Simulation summary

We ran diffusion Monte Carlo on cohesion (with LDA's fixed nodes, against r²SCAN+rVV10) on SbB3O6 (space group C2) and found that its diffusion Monte Carlo correction to the cohesive energy is -0.12 eV per atom.
When aluminum monoxycarbide (space group R-3m) is calculated with diffusion Monte Carlo on cohesion (with LDA's fixed nodes, against r²SCAN), the diffusion Monte Carlo correction to the cohesive energy is 0.00 eV per atom.
We ran diffusion Monte Carlo on cohesion (with LDA's fixed nodes, against r²SCAN+rVV10) on ZrSeS (space group P21/m) and found that its diffusion Monte Carlo correction to the cohesive energy is -0.09 eV per atom.
We ran diffusion Monte Carlo on cohesion (with LDA's fixed nodes, against r²SCAN) on Mg2Si2AsP3 (space group C2) and found that its diffusion Monte Carlo correction to the cohesive energy is -0.01 eV per atom.
We ran diffusion Monte Carlo on cohesion (with LDA's fixed nodes, against r²SCAN) on CaBe2N2 (space group I4/mcm) and found that its diffusion Monte Carlo correction to the cohesive energy is -0.21 eV per atom.
We ran diffusion Monte Carlo on cohesion (with LDA's fixed nodes, against r²SCAN) on BaSrF4 (space group I41/amd) and found that its diffusion Monte Carlo correction to the cohesive energy is -0.14 eV per atom.
When CaMg3Si4O12 (space group C2) is calculated with diffusion Monte Carlo on cohesion (with LDA's fixed nodes, against r²SCAN), the diffusion Monte Carlo correction to the cohesive energy is 0.02 eV per atom.
When TeSe2 (space group C2) is calculated with diffusion Monte Carlo on cohesion (with LDA's fixed nodes, against r²SCAN+rVV10), the diffusion Monte Carlo correction to the cohesive energy is -0.27 eV per atom.
When cubic K3Sb (space group Fm-3m) is calculated with diffusion Monte Carlo on cohesion (with LDA's fixed nodes, against r²SCAN+rVV10), the diffusion Monte Carlo correction to the cohesive energy is -0.09 eV per atom.
When SrCaMgP2 (space group Cmc2_1) is calculated with diffusion Monte Carlo on cohesion (with LDA's fixed nodes, against r²SCAN), the diffusion Monte Carlo correction to the cohesive energy is -0.16 eV per atom.
We ran diffusion Monte Carlo on cohesion (with LDA's fixed nodes, against r²SCAN) on rock-salt strontium telluride and found that its diffusion Monte Carlo correction to the cohesive energy is 0.03 eV per atom.
When Na8As2Se (space group C2/m) is calculated with diffusion Monte Carlo on cohesion (with LDA's fixed nodes, against r²SCAN+rVV10), the diffusion Monte Carlo correction to the cohesive energy is -0.07 eV per atom.
We ran diffusion Monte Carlo on cohesion (with LDA's fixed nodes, against r²SCAN) on BaTe2O6 (space group Cmcm) and found that its diffusion Monte Carlo correction to the cohesive energy is -0.26 eV per atom.
We ran diffusion Monte Carlo on cohesion (with LDA's fixed nodes, against r²SCAN) on Sr6P3N (space group R-3) and found that its diffusion Monte Carlo correction to the cohesive energy is -0.12 eV per atom.
We ran diffusion Monte Carlo on cohesion (with LDA's fixed nodes, against r²SCAN) on Mg2SbN3 (space group C2/m) and found that its diffusion Monte Carlo correction to the cohesive energy is 0.00 eV per atom.
We ran diffusion Monte Carlo on cohesion (with LDA's fixed nodes, against r²SCAN+rVV10) on BaSrSiSe4 (space group P21/m) and found that its diffusion Monte Carlo correction to the cohesive energy is -0.11 eV per atom.
When ilmenite sodium antimonate is calculated with diffusion Monte Carlo on cohesion (with LDA's fixed nodes, against r²SCAN+rVV10), the diffusion Monte Carlo correction to the cohesive energy is -0.01 eV per atom.
When anti-K2NiF4-type Ca4P2O is calculated with diffusion Monte Carlo on cohesion (with LDA's fixed nodes, against r²SCAN+rVV10), the diffusion Monte Carlo correction to the cohesive energy is -0.33 eV per atom.
When calcium hexaaluminate (space group P6_3/mmc) is calculated with diffusion Monte Carlo on cohesion (with LDA's fixed nodes, against r²SCAN), the diffusion Monte Carlo correction to the cohesive energy is 0.01 eV per atom.
When calcium nitride chloride (space group R-3m) is calculated with diffusion Monte Carlo on cohesion (with LDA's fixed nodes, against r²SCAN+rVV10), the diffusion Monte Carlo correction to the cohesive energy is -0.28 eV per atom.
When Ca2C3 (space group C2/m) is calculated with diffusion Monte Carlo on cohesion (with LDA's fixed nodes, against r²SCAN+rVV10), the diffusion Monte Carlo correction to the cohesive energy is -0.30 eV per atom.
When Mg2Al2Se4S (space group P-3m1) is calculated with diffusion Monte Carlo on cohesion (with LDA's fixed nodes, against r²SCAN), the diffusion Monte Carlo correction to the cohesive energy is 0.08 eV per atom.
We ran diffusion Monte Carlo on cohesion (with LDA's fixed nodes, against r²SCAN+rVV10) on SeOF2 (space group Pca21) and found that its diffusion Monte Carlo correction to the cohesive energy is -0.20 eV per atom.
We ran diffusion Monte Carlo on cohesion (with LDA's fixed nodes, against r²SCAN) on NaSi2N3 (space group Cmc21) and found that its diffusion Monte Carlo correction to the cohesive energy is 0.04 eV per atom.